First-principles data

orthorhombic Sr2Lu2O5 (space group Pbam) by r2SCAN meta-GGA → formation energy -3.4 eV per atom
cubic PrTh3 (space group Pm-3m) by r2SCAN meta-GGA → formation energy 0.1 eV per atom
orthorhombic FeGa (space group Pnma) by r2SCAN meta-GGA → formation energy 0.0 eV per atom
orthorhombic In2WO5(O2) (space group Pna2_1) by r2SCAN+rVV10 → formation energy -1.7 eV per atom
rhombohedral Li6Ni2CuN3 (space group R-3) by r2SCAN meta-GGA → formation energy -0.4 eV per atom
hexagonal Ni2ZrGe (space group P6_3/mmc) by r2SCAN meta-GGA → formation energy -0.6 eV per atom
monoclinic Cu4OI2 (space group C2/m) by r2SCAN+rVV10 → formation energy -0.2 eV per atom
orthorhombic Ni2PtO4 (space group Pbam) by r2SCAN+U → formation energy -1.0 eV per atom
FeOsO4 (space group I41md) by r2SCAN+U → formation energy -1.4 eV per atom
tetragonal Mo2PdCu (space group P4/nmm) by r2SCAN meta-GGA → formation energy 0.0 eV per atom
BeGe2P2 (space group P21) by r2SCAN+rVV10 → formation energy -0.2 eV per atom
Ni2IrO4 (space group Immm) by r2SCAN+U → formation energy -1.0 eV per atom